Simulation summary

We ran DFT (r2SCAN) on BaMg2GaSi (space group I4mm) and found that its magnetic moment is 0.00 Bohr magnetons per atom. When Ag3InF7 (space group Cm) is calculated with r2SCAN+rVV10 (remark: the magnetic order is undecided), the magnetic moment is 0.09 Bohr magnetons per atom. When TmP5 (space group P2_1/m) is calculated with r2SCAN+rVV10 (remark: 4f moments left out), the magnetic moment is 0.00 Bohr magnetons per atom. We ran DFT (r2SCAN) on Dy3Ir3Ga8 (space group Immm) (remark: 4f moments left out) and found that its magnetic moment is 0.00 Bohr magnetons per atom. When In7TiAs8S32 (space group I-4) is calculated with r2SCAN+rVV10 (remark: the magnetic order is undecided), the magnetic moment is 0.02 Bohr magnetons per atom. When BaCaCdSe3 (space group Cmcm) is calculated with hybrid DFT (HSE06), the magnetic moment is 0.00 Bohr magnetons per atom. We ran r2SCAN+rVV10 on YSb3Te6 (space group P2_1/m) and found that its magnetic moment is 0.00 Bohr magnetons per atom. When PbInO2 (space group R-3m) is calculated with DFT (r2SCAN), the magnetic moment is 0.00 Bohr magnetons per atom. We ran DFT (r2SCAN) on Ca7PtSn16O32 (space group P1) and found that its magnetic moment is 0.00 Bohr magnetons per atom. When alpha-Mg is calculated with DFT (r2SCAN), the magnetic moment is 0.00 Bohr magnetons per atom. When Ba3Al2P4 (space group Pnma) is calculated with DFT (r2SCAN), the magnetic moment is 0.00 Bohr magnetons per atom. We ran DFT (r2SCAN) on Cu16MnFe8Si7Se32 (space group C2) (remark: the magnetic order is undecided) and found that its magnetic moment is 0.00 Bohr magnetons per atom. When CaRh2O4 (space group Pnma) is calculated with r2SCAN+rVV10, the magnetic moment is 0.00 Bohr magnetons per atom. When Sr15Cu8SnO24 (space group P1) is calculated with r2SCAN+U, the magnetic moment is 0.00 Bohr magnetons per atom. We ran r2SCAN+rVV10 on Ni2HfGa (space group Fm-3m) and found that its magnetic moment is 0.00 Bohr magnetons per atom. We ran DFT (r2SCAN) on RuGe2 (space group Cmce) and found that its magnetic moment is 0.00 Bohr magnetons per atom. We ran hybrid DFT (HSE06) on AgHg2AlS4 (space group Pmn21) and found that its magnetic moment is 0.00 Bohr magnetons per atom. We ran DFT (r2SCAN) on Zn2SnSe4 (space group I-4) and found that its magnetic moment is 0.00 Bohr magnetons per atom. We ran r2SCAN+rVV10 on Ba(O2)2 (space group C2/c) and found that its magnetic moment is 0.40 Bohr magnetons per atom. We ran hybrid DFT (HSE06) on Cu2Ta4O11 (space group C2/c) and found that its magnetic moment is 0.00 Bohr magnetons per atom. When Nb5Te4 (space group I4/m) is calculated with r2SCAN+rVV10, the magnetic moment is 0.00 Bohr magnetons per atom. We ran r2SCAN+rVV10 on La3Si2O (space group P-1) and found that its magnetic moment is 0.07 Bohr magnetons per atom. When HfTiZnN (space group P6_3mc) is calculated with DFT (r2SCAN), the magnetic moment is 0.00 Bohr magnetons per atom. We ran DFT (r2SCAN) on Y3Ga (space group Pm-3m) and found that its magnetic moment is 0.41 Bohr magnetons per atom. When Ba3AgSn3 (space group Imm2) is calculated with r2SCAN+rVV10, the magnetic moment is 0.00 Bohr magnetons per atom. When Ag2BeSnTe4 (space group I-4) is calculated with DFT (r2SCAN), the magnetic moment is 0.00 Bohr magnetons per atom. When Ba24Sr7MnO32 (space group R3m) is calculated with DFT (r2SCAN) (remark: the magnetic order is undecided), the magnetic moment is 0.08 Bohr magnetons per atom. We ran r2SCANh on Mg15HgGe8Si8N32 (space group P1) and found that its magnetic moment is 0.00 Bohr magnetons per atom. When BiCoSb14Te24 (space group Cm) is calculated with r2SCAN+rVV10 (remark: the magnetic order is undecided), the magnetic moment is 0.08 Bohr magnetons per atom. We ran r2SCAN+rVV10 on Ce5Sn3 (space group I4/mcm) and found that its magnetic moment is 1.09 Bohr magnetons per atom. We ran DFT (r2SCAN) on MgPd5S (space group P4/mmm) and found that its magnetic moment is 0.00 Bohr magnetons per atom. When Hg8Cd3IrTe8S4 (space group Cm) is calculated with r2SCAN+rVV10, the magnetic moment is 0.00 Bohr magnetons per atom.